When the Ti-Ru-Ag-Pt compound TiRuAgPt (Pmmm) is calculated with BEEF-vdW, the formation enthalpy is -0.25 eV/atom. We ran PET-OMAD-S (machine-learned potential) on the yttrium palladium germanide YPd2Ge2 (I4/mmm) and found that its formation enthalpy is -0.86 eV/atom. When sodium hexachlorozirconate (I4/m) is calculated with r²SCAN+D3(BJ)-ATM, the formation enthalpy is -2.13 eV/atom. Measurements on Na2ZrCl6 (P-3m1) find a formation enthalpy of -1835 kJ/mol, or -2.113 eV/atom (298 K). When HfAsN (P4/nmm) is calculated with r²SCAN, the formation enthalpy is -1.25 eV/atom. We ran HSE on Zn3SiGe2P6 (C2) and found that its formation enthalpy is -0.28 eV/atom. We ran rVV10 on SbTe (I4/mmm) and found that its formation enthalpy is 0.00 eV/atom. We ran SOGGA on the Ba-Rh-Al compound BaRhAl6 (P4/mmm) and found that its formation enthalpy is -0.37 eV/atom. When the tantalum sulfide Ta2S5 (C2/m) is calculated with GGA-PBEsol, the formation enthalpy is -0.66 eV/atom. When the V-Rh-Ni compound VRh2Ni (P4/mmm) is calculated with AM05, the formation enthalpy is -0.33 eV/atom. When ordered Hg0.5Cd0.5Te (Pmc21) is calculated with GGA-PBEsol, the formation enthalpy is -0.25 eV/atom. We ran GGA-PBEsol on ordered Sn0.5Si0.5O2 (Cmmm) and found that its formation enthalpy is -2.17 eV/atom. When the rubidium thallium fluoride Rb4TlF5 (I4) is calculated with WC, the formation enthalpy is -2.44 eV/atom. We ran SevenNet-l3i5 (machine-learned potential) on pyrite-type nickel diarsenide (Pa-3) and found that its formation enthalpy is -0.26 eV/atom. We ran GGA-PBEsol on the cobalt gallium selenide CoGa2Se4 (I-42m) and found that its formation enthalpy is -0.38 eV/atom. We ran r²SCAN+SOC on the zirconium vanadium indium carbide Zr3VIn2C2 (P3m1) and found that its formation enthalpy is -0.71 eV/atom. We ran r²SCAN+D3(BJ)-ATM on CdAl2Se3Te (P1) (remark: doubtful: it includes the strain energy of another functional's geometry) and found that its formation enthalpy is -0.85 eV/atom. We ran DFT-LDA on Ba3HfZrTiO9 (P3m1) (remark: doubtful: it includes the strain energy of another functional's geometry) and found that its formation enthalpy is -3.69 eV/atom. When Fr3CsBr4Cl4 (Amm2) is calculated with HSE, the formation enthalpy is -1.42 eV/atom. We ran GGA-PBEsol on Pb5SSe4 (R3m) and found that its formation enthalpy is -0.32 eV/atom. We ran optB88-vdW on the Hf-Ta-Ga compound HfTaGa (Fmmm) (remark: doubtful: it includes the strain energy of another functional's geometry) and found that its formation enthalpy is -0.37 eV/atom. When the Mg-Pd compound Mg5Pd (P-62m) is calculated with SCAN+rVV10, the formation enthalpy is -0.28 eV/atom. When ScGeSbSe4 (R3m) is calculated with r²SCAN (remark: doubtful: it includes the strain energy of another functional's geometry), the formation enthalpy is -0.81 eV/atom. When CoAlO3 (R-3) is calculated with DFT-LDA (remark: doubtful: it includes the strain energy of another functional's geometry), the formation enthalpy is -2.30 eV/atom. When the titanium niobium nitride Ti3NbN4 (Pmm2) is calculated with r²SCAN (remark: doubtful), the formation enthalpy is -1.54 eV/atom.